Calculated properties

We ran DFT-r2SCAN on polar orthorhombic (Pca21) ZrO2 with Al on 12.5% of the cation sites, Ti on 6.25% of the cation sites and compensating vacancies on 3.12% of the O sites (stress-free, one quasi-random Zr26Al4Ti2O62 cell, single domain, axis 1 the long one and 3 along the polarization as counted from fluorite) (remark: not checked against measurements) and found that its d33,f (clamped film, along c) is -6.06 pm/V.

We ran one-shot HSE06 on r2SCAN+rVV10 orbitals and geometries on an isolated slab with 12 metal-atom layers built from bulk P42/nmc Hf0.5Zr0.5O2 in the (100) orientation (bare slab with cations ordered in alternating Hf and Zr planes, Miller indices for a 3.6 × 3.6 × 5.2 Å cell) (remark: not checked against measurements) and found that its energy of the parent bulk crystal relative to the bulk monoclinic (P21/c) phase is 125.5 meV per cation.